crystal; case; method; remark; result
4H-SiC; boron on the silicon site (BSi), 4H polytype, charge -1, C3v symmetry, local vibrational mode: the highest of 3, mostly of atoms other than the defect's B, in a phonon gap; RPBE at r2SCAN's lattice; its lab check passed, but had no case like this; harmonic frequency 718 cm^-1
OH-terminated m-HfO2(001) (7.6 bridging OH nm⁻²); "Cl atom (in Cl3Hf; bonded to Hf; one of 2 alike) of the adsorbed product of the step O-H* + HfCl4 → O-HfCl3* + HCl, coverage 0.95 per nm²"; r2SCAN on r2SCAN+rVV10 geometries; the product may have lower forms; "Bader effective charge of chlorine in the ground state -0.66 e; Bader charge of Cl with the core hole (hole charge included) 0.08 e; change in adsorbate Bader electron population from the ground state to the core-hole state (overestimates electron transfer) 0.20; difference between the highest and lowest initial-state Cl 2p3/2 shifts of like atoms 0.09 eV"
an extra Mg atom in amorphous Ru37Ta37N26; relaxed from the largest voids, mean over sites; PBEsol on r2SCAN geometries; "not checked against measurements; a learned potential made the glass"; solution energy with bulk magnesium as the reference state 0.45 eV
amorphous InGaZnO4 cooled from the melt at 3 K/ps; "In atom (neighbours O at 2.00, 2.05 and 2.27 Å; H at 1.81 Å; nearest metal Zn at 3.25 Å; 1.81 Å from the defect) at an O vacancy holding two H (charge 0; as two H on metals; the missing O was bonded to 2 In and 1 Zn; nearest metals In at 2.0 Å, In at 2.1 Å, Zn at 2.2 Å, Ga at 2.9 Å and Zn at 3.3 Å)"; r2SCAN ΔSCF; "not checked against measurements; a learned potential made the glass"; E_B(In 3d) − ⟨E_B(In 3d, defect-free film)⟩ 0.48 eV